First-principles data

pyrite-type MgF2 by PET-MAD-S 1.6 (machine-learned potential) → energy relative to the Imma phase -106.5 meV/atom
β-quartz SiO2 by DFT (LDA) (remark: doubtful: it includes the strain energy of another functional's geometry) → energy relative to the Imma phase -51.25 meV/atom
cubic BaPbO3 [Pm-3m, #221] by DFT-r2SCAN (remark: doubtful: it includes the strain energy of another functional's geometry) → energy relative to the Imma phase 20.57 meV/atom
normal spinel MgGa2O4 by PW91 (remark: doubtful: it includes the strain energy of another functional's geometry) → energy relative to the Imma phase 6.50 meV/atom
CuIn [Pm-3m, #221] by DFT-PBE (remark: doubtful: it includes the strain energy of another functional's geometry) → energy relative to the Imma phase 39.43 meV/atom
spinel Cd2SnO4 by DFT-PBEsol (remark: doubtful: it includes the strain energy of another functional's geometry) → energy relative to the Imma phase 102.7 meV/atom